Simulation summary

When interstitial P in 2H-MoSe2 (P63/mmc) is calculated with HSE06 hybrid DFT (remark: a lower state may be missing; this method missed its lab check on levels), the zero phonon line (electron capture at charge 0) is 1.05 eV, the relaxation energy (electron capture at charge 0) is 0.09 eV, the mean phonon energy (electron capture at charge 0) is 30 meV, the lower bound on the Huang Rhys factor (electron capture at charge 0) is 3.0, the classical barrier to nonradiative capture (electron capture at charge 0) is 2.49 eV and the emission peak if radiative (electron capture at charge 0) is 0.96 eV.
We ran RPBE on rescaled rev-vdW-DF2 geometries on Ni_Ti in γ-TiAl(110) (Al termination, site depth 4.2 Å) (4-atom cell indexing) (remark: the same calculation in rev-vdW-DF2 missed its lab check on pure metals) and found that its substitution energy (Ni taken from ferromagnetic solid Ni, Ti returned to solid Ti) is 0.19 eV.
We ran r2SCAN meta-GGA on a Ga atom (bonded to 4 O at 1.80 to 1.87 Å) (the 4th highest in coupling of 4 such) in amorphous InGaZnO_x (In/Ga/Zn molar ratio 1/3/6) (pristine, quenched model 3) (remark: such values missed their lab check; a learned potential made the glass) and found that its quadrupole coupling C_Q of ⁷¹Ga is 11.6 MHz and its field-gradient asymmetry η is 0.79.
When the first transition state in the aqueous cleavage of the Si-C bond of SiF-CH2 at a corner of the cage Si4(CH2)6, whose other corners bear H (a cluster model of SiC) by water (3 further explicit waters, in pure water, associative path; at this point: Si-O forms) is calculated with ωB97M-V/SMD//B3LYP-D4, the Si-C Wiberg bond order (bond to the leaving group) is 0.74, the intrinsic atomic orbital charge on the central Si is 1.57 e, the intrinsic atomic orbital charge on the leaving C is -1.09 e and the Si-O Wiberg bond order (forming bond) is 0.41.
We ran PBEsol + Landauer transport on the Σ49 (853)[-111] symmetric tilt grain boundary in fcc Al (remark: the same calculation in r2SCAN missed its lab check) and found that its specific resistance is 0.325 fΩ m², its mean electron reflection probability is 32.6 % and its Landauer conductance per area is 1.001 ×10¹⁵ S/m².
We ran a collision-limit estimate on r2SCAN-D4//PBE0-D3(BJ) on the gas-phase reaction WF5(NiPr2) → WF5 + NiPr2 (remark: not checked against measurements) and found that its log10 of an upper bound on the high-pressure rate constant in s⁻¹ (200 °C) is -12.3, its log10 of an upper bound on the high-pressure rate constant in s⁻¹ (300 °C) is -6.6 and its log10 of an upper bound on the high-pressure rate constant in s⁻¹ (400 °C) is -2.5.
When the Sc + Ta system (two neutral atoms in free space) (lowest electronic state found, positive when Ta carries the partial positive charge) is calculated with scalar-relativistic r2SCAN, the dipole moment (2.2 Å apart) is -2.94 D.
When the reaction 3 Mo(C6H6)2(g) + 2 SiH3Cl(g) → Mo3Si(s) + 6 C6H6(g) + SiCl2(g) + 3 H2(g) is calculated with ωB97M(2) with measured sublimation enthalpies and rev-vdW-DF2's formation energy of the solid (remark: the same calculation in ωB97M-V missed its lab check), the reaction enthalpy at 298 K is -3.81 eV.
When an O atom (bonded to 2 In and 1 Zn; 3.20 Å from the defect) at an O vacancy (charge +2; the missing O was bonded to 2 In, 1 Ga and 1 Zn; nearest metals In at 2.1 Å, Zn at 2.4 Å, Ga at 2.4 Å, In at 2.7 Å and In at 3.5 Å) in amorphous In-Ga-Zn oxide (In:Ga:Zn = 2:1:1) is calculated with HSE06 on r2SCAN geometries (remark: such values missed their lab check; a learned potential made the glass; the structure isn't a minimum in HSE06), the quadrupole coupling C_Q of ¹⁷O is 6.66 MHz.
We ran r2SCAN meta-GGA on a single H atom trapped in an O vacancy in amorphous InGaZnO4, cooled at 270 K/ps (net charge -1, bond lengths: H-Zn 1.69/1.72 Å, H-In 2.34 Å, closest H-O contact: 2.57 Å) (remark: a learned potential made the glass; this method's wavenumbers just missed their lab check) and found that its highest harmonic wavenumber of H is 1504 cm-1 and its Bader charge of H is -0.47 e.
We ran RPBE//rev-vdW-DF2 on the reaction SiF3* → SiF2* + F* on Si-terminated NbSi2(10-12) (remark: not checked against measurements) and found that its reaction energy (each species adsorbed separately) is 0.35 eV.
When the reaction O-H* + CoCp2 → O-Co(C5H5)* + CpH (CoCp2 = bis(cyclopentadienyl)cobalt) on a-SiO2 (4.1 OH/nm²) (A = 1.45 nm² per cell) is calculated with r2SCAN+rVV10 (remark: its electronic state is in doubt; one patch of a glass that a learned potential made; other bonds change too; the slab has a lower form), the length of the new Co-O bond in the product is 1.85 Å.